Compound & Space group & Functional & Shear modulus [GPa] & Young's modulus [GPa] \\
\hline
ZrNbB2 & Amm2 & r2SCAN meta-GGA & 173 & 410 \\
alpha-MgPd$_{3}$ & I4/mmm, #139 & r2SCAN meta-GGA & 43 & 118 \\
Hf$_{4}$SnC$_{3}$ & P6$_{3}$/mmc, #194 & r2SCAN+rVV10 & 136 & 328 \\
Sn$_{2}$Te$_{3}$ & R-3m, #166 & r2SCAN meta-GGA & 7 & 18 \\
Cu$_{3}$TiO$_{6}$ & C2/m, #12 & r2SCAN meta-GGA & 56 & 152 \\
V$_{20}$PdSi$_{4}$C$_{7}$ & Cmm2, #35 & r2SCAN meta-GGA & 149 & 371 \\
Tl$_{2}$Sc$_{3}$Te$_{6}$ & C2/m, #12 & r2SCAN meta-GGA & 15 & 39 \\
GeNbTe$_{6}$ & Pm, #6 & r2SCAN+D4 & 15 & 38 \\
CaIrCu & Imma, #74 & r2SCAN meta-GGA & 51 & 135 \\
LaIr$_{5}$ & P6/mmm, #191 & r2SCAN meta-GGA & 86 & 231 \\
Na$_{2}$ZrGeO$_{5}$ & P2$_{1}$/c, #14 & r2SCAN meta-GGA & 54 & 137 \\
LaMgPdSi$_{2}$ & I-4m2, #119 & r2SCAN meta-GGA & 64 & 158 \\
Ba$_{3}$In$_{2}$P$_{4}$ & C2/c, #15 & r2SCAN+rVV10 & 24 & 61 \\
Tl$_{3}$GeTe$_{3}$ & P-1, #2 & r2SCAN+rVV10 & 8 & 20 \\
CaRhAu & Imma, #74 & r2SCAN meta-GGA & 46 & 122 \\
Ti$_{10}$GeSb$_{6}$ & P-31m, #162 & r2SCAN meta-GGA & 66 & 167 \\
LiGa2AsSe2 & I-4m2 & r2SCAN+rVV10 & 25 & 65 \\
Y$_{2}$Zn$_{5}$Si & Cmcm, #63 & r2SCAN+rVV10 & 61 & 151 \\
ordered InSb$_{0.75}$P$_{0.25}$ & Pmm2, #25 & r2SCAN+rVV10 & 24 & 63 \\
Cu6Zn2Ge & P-1 & r2SCAN meta-GGA & 32 & 88 \\
CoNi$_{3}$Si$_{4}$ & P2$_{1}$/m, #11 & r2SCAN meta-GGA & 90 & 234 \\
NiAl$_{8}$Si$_{7}$O$_{28}$ & P1, #1 & r2SCAN meta-GGA & 80 & 201 \\
HfTa$_{2}$Se$_{6}$ & C2/m, #12 & r2SCAN+rVV10 & 28 & 68 \\
Ti$_{3}$CSb & Cmcm, #63 & r2SCAN meta-GGA & 74 & 190 \\
Pb2HgO2(SO4) & P-1 & r2SCAN meta-GGA & 13 & 34 \\
Hg$_2$Ge$_2$As$_3$P & No. 5 & r2SCAN meta-GGA & 33 & 84 \\
HfTi$_{2}$N$_{3}$ & P-3m1, #164 & r2SCAN meta-GGA & 186 & 456 \\
Ba3Sc2F12 & P4/mbm & r2SCAN meta-GGA & 30 & 77 \\
Bi$_{4}$As$_{2}$Se$_{3}$ & P-3m1, #164 & r2SCAN meta-GGA & 17 & 42 \\
Sc$_{5}$Ge$_{2}$ & C2/c, #15 & r2SCAN+rVV10 & 44 & 111 \\
Ba8CoNb7O28 & Cm & r2SCAN meta-GGA & 12 & 34 \\
orthorhombic Cu$_{3}$Ge & - & r2SCAN meta-GGA & 52 & 140 \\